Computed values

r2SCAN ΔSCF gives an In atom (with a share of the trapped electrons; neighbours O at 2.09, 2.17, 2.23 and 2.46 Å; nearest metal In at 2.96 Å; 2.99 Å from the defect) at interstitial H (charge -1; as a hydroxyl; nearest metals Ga at 2.5 Å, In at 2.6 Å, Zn at 2.8 Å, In at 3.0 Å and In at 3.1 Å) in low-density amorphous structure of InGaZnO4 at 5.24 grams per cubic centimetre (remark: not checked against measurements; a learned potential made the glass; metals trap two of the electrons, and in HSE06 such forms are almost never as stable as charge +1; without the cell's charged background, about 0.2 eV higher per unit of positive charge) an E_B(In 3d) − ⟨E_B(In 3d, defect-free film)⟩ of -0.08 eV.
LAK ΔSCF on r2SCAN geometries gives an In atom (neighbours O at 2.01, 2.04, 2.11, 2.37 and 2.40 Å; nearest metal In at 3.06 Å; 2.48 Å from the defect) at an O vacancy (charge +2; the missing O was bonded to 3 In; nearest metals In at 2.3 Å, In at 2.5 Å, In at 3.0 Å, In at 3.2 Å and In at 3.5 Å) in amorphous In-Ga-Zn oxide (In:Ga:Zn = 10:1:1) (remark: not checked against measurements; a learned potential made the glass; without the cell's charged background, about 0.2 eV higher per unit of positive charge) an E_B(In 3d) − ⟨E_B(In 3d, defect-free film)⟩ of 0.61 eV.
r2SCAN ΔSCF predicts that an In atom (with a share of the trapped electrons; neighbours O at 2.08, 2.11, 2.19 and 2.45 Å; nearest metal In at 2.73 Å; 3.54 Å from the defect) at interstitial H (charge -1; as a hydroxyl; nearest metals In at 2.6 Å, In at 2.7 Å, In at 2.8 Å, In at 2.9 Å and In at 3.0 Å) in amorphous In2O3 (remark: not checked against measurements; a learned potential made the glass; metals trap two of the electrons, and in HSE06 such forms are almost never as stable as charge +1; includes a lasting rearrangement of the glass; without the cell's charged background, about 0.2 eV higher per unit of positive charge) has an E_B(In 3d) − ⟨E_B(In 3d, defect-free film)⟩ of -0.03 eV.
HSE06 ΔSCF on r2SCAN geometries gives an In atom (with a share of the trapped electrons; neighbours O at 2.20, 2.21, 2.22, 2.30 and 2.45 Å; nearest metal Ga at 2.71 Å; 1.98 Å from the defect) at an O vacancy (charge 0; the missing O was bonded to 1 In, 1 Ga and 2 Zn; nearest metals Ga at 1.5 Å, In at 2.0 Å, Zn at 2.1 Å, Zn at 2.8 Å and Zn at 2.9 Å) in non-crystalline In–Ga–Zn oxide with [In]:[Ga]:[Zn] = 5:1:6 (remark: not checked against measurements; a learned potential made the glass) an E_B(In 3d) − ⟨E_B(In 3d, defect-free film)⟩ of -0.33 eV.
HSE06 ΔSCF on r2SCAN geometries predicts that an In atom (with a share of the trapped electrons; neighbours O at 2.16, 2.21 and 2.26 Å; nearest metal Zn at 2.74 Å; 2.02 Å from the defect) at an O vacancy (charge 0; the missing O was bonded to 3 In and 1 Zn; nearest metals Zn at 1.8 Å, In at 2.0 Å, In at 2.5 Å, In at 2.7 Å and Zn at 2.8 Å) in In-Zn-O in the amorphous phase (In:Zn at. ratio 1:1) (remark: not checked against measurements; a learned potential made the glass) has an E_B(In 3d) − ⟨E_B(In 3d, defect-free film)⟩ of -0.43 eV.
r2SCAN ΔSCF predicts that an In atom (with a share of the trapped electrons; neighbours O at 2.08, 2.10 and 2.20 Å; nearest metal Zn at 2.64 Å; 3.13 Å from the defect) at interstitial H (charge -1; as a hydroxyl; nearest metals Ga at 2.4 Å, Ga at 2.5 Å, In at 2.6 Å, Zn at 3.0 Å and In at 3.1 Å) in non-crystalline In–Ga–Zn oxide with [In]:[Ga]:[Zn] = 5:1:3 (remark: not checked against measurements; a learned potential made the glass; it may ionize in a larger cell; metals trap two of the electrons, and in HSE06 such forms are almost never as stable as charge +1; includes a lasting rearrangement of the glass; without the cell's charged background, about 0.2 eV higher per unit of positive charge) has an E_B(In 3d) − ⟨E_B(In 3d, defect-free film)⟩ of -0.68 eV.
r2SCAN ΔSCF on HSE06 geometries predicts that an In atom (bonded to 5 O at 2.03 to 2.27 Å; 4.1 Å into the amorphous InGaZnO4 from the interface) in a stack of amorphous SiO2/amorphous InGaZnO4 heterostructure (remark: atoms' shifts narrowly missed their lab check; one small model of the interface) has a ΔE_B(In 3d) referenced to the average line position inside the a-InGaZnO4 layer of 0.13 eV.
LAK ΔSCF on r2SCAN geometries predicts that an In atom (with a share of the trapped electrons; neighbours O at 2.03, 2.21, 2.52 and 2.55 Å; nearest metal Ga at 2.59 Å; 2.82 Å from the defect) at an O vacancy holding one H (charge -1; as H on metal; the missing O was bonded to 3 Ga; nearest metals Ga at 1.8 Å, Ga at 2.0 Å, Ga at 2.3 Å, In at 2.8 Å and Ga at 2.9 Å) in non-crystalline In–Ga–Zn oxide with [In]:[Ga]:[Zn] = 1:4:1 (remark: not checked against measurements; a learned potential made the glass; metals trap two of the electrons, and in HSE06 such forms are almost never as stable as charge +1; includes a lasting rearrangement of the glass; without the cell's charged background, about 0.2 eV higher per unit of positive charge) has an E_B(In 3d) − ⟨E_B(In 3d, defect-free film)⟩ of 0.12 eV.